Simulation summary

## CdCl5CuTl2 (Cmc21)
r2SCAN+rVV10 results
mean Bader basin volume (Tl): 29.0 Å³
mean Bader basin volume (Cu): 14.9 Å³
mean Bader basin volume (Cd): 16.0 Å³
mean Bader basin volume (Cl): 28.1 Å³

## Br2CuS2Se4 (P-1)
r2SCAN+rVV10 shifted to the HSE06 gap results
refractive index at long wavelengths: 2.79
electronic permittivity: 7.76
refractive index at 589 nm: 2.88
birefringence at long wavelengths: 0.665
birefringence at 589 nm: 1.057
onset of direct absorption at 1 per μm: 1.40 eV

## ordered Cd0.5Zn0.5O (P3m1)
DFT-r2SCAN results
gap slope with pressure: -0.6 meV/GPa
calculated gap slope with log volume: 0.07 eV
calculated least direct gap slope with log volume: 0.07 eV
hydrostatic bulk modulus: 118 GPa

## CaLiPbTl (F-43m)
DFT-r2SCAN results
nearest neighbours (Ca–Tl): 3.23 Å
nearest neighbours (Li–Pb): 3.23 Å
nearest neighbours (Li–Tl): 3.23 Å